First-principles data

transition-state theory on rev-vdW-DF2//r2SCAN+rVV10 run on bare Ru(0001), bis(cyclopentadienyl)ruthenium adsorbed on a full inhibitor layer of ethanol (bound by EtOH → C2H5O* + ½ H2; 5.7 per nm²), less one molecule per cell,, 1.57 nm² cell (remark: not checked against measurements; with estimated vibrations) finished: Arrhenius desorption activation energy of the intact molecule at 250 °C = 0.43 eV, common logarithm of k_des in s⁻¹ for the molecularly adsorbed species leaving intact at 150 °C = 11.1, common logarithm of k_des in s⁻¹ for the molecularly adsorbed species leaving intact at 250 °C = 12.1, common logarithm of k_des in s⁻¹ for the molecularly adsorbed species leaving intact at 350 °C = 12.8
transition-state theory on r2SCAN+rVV10 run on amorphous SiO2 with 4.1 OH per nm², thiophene adsorbed, 1.45 nm² cell (remark: not checked against measurements; one patch of a glass that a learned potential made; the reference surface relaxed to a lower form; the slab has a lower form) finished: Arrhenius desorption activation energy of the intact molecule at 250 °C = 0.57 eV, log10(ν_des / s⁻¹) for desorption of the intact molecule at 250 °C = 15.8, common logarithm of k_des in s⁻¹ for the molecularly adsorbed species leaving intact at 150 °C = 9.0, common logarithm of k_des in s⁻¹ for the molecularly adsorbed species leaving intact at 250 °C = 10.3, common logarithm of k_des in s⁻¹ for the molecularly adsorbed species leaving intact at 350 °C = 11.2, common logarithm of k_des in s⁻¹ for the molecularly adsorbed species leaving intact at 450 °C = 11.8
transition-state theory on ωB97M-V//r2SCAN+rVV10 run on amorphous Si₃N₄, surface groups: 4.3 NH₂/nm² + 4.3 NH/nm², Hf(NO3)4 adsorbed on a full inhibitor layer of acetic acid (bound by AcOH + NH2* → C2H3O2* + NH3; 4.3 per nm²), 1.16 nm² supercell (remark: not checked against measurements; one patch of a glass that a learned potential made; the slab has a lower form; with estimated vibrations) finished: Arrhenius desorption activation energy of the intact molecule at 250 °C = 1.30 eV, common logarithm of k_des in s⁻¹ for the molecularly adsorbed species leaving intact at 150 °C = 5.1, common logarithm of k_des in s⁻¹ for the molecularly adsorbed species leaving intact at 250 °C = 8.0, common logarithm of k_des in s⁻¹ for the molecularly adsorbed species leaving intact at 350 °C = 10.0
transition-state theory on r2SCAN+rVV10 run on bare W(110) slab, bis(ethylcyclopentadienyl)ruthenium adsorbed on a full inhibitor layer of butanethiol (bound by BuSH → C4H9* + S* + ½ H2; 2.7 per nm²), 1.48 nm² supercell (remark: not checked against measurements; with estimated vibrations) finished: Arrhenius desorption activation energy of the intact molecule at 250 °C = 0.81 eV, log10(ν_des / s⁻¹) for desorption of the intact molecule at 250 °C = 18.2, common logarithm of k_des in s⁻¹ for the molecularly adsorbed species leaving intact at 150 °C = 8.6, common logarithm of k_des in s⁻¹ for the molecularly adsorbed species leaving intact at 250 °C = 10.5, common logarithm of k_des in s⁻¹ for the molecularly adsorbed species leaving intact at 350 °C = 11.7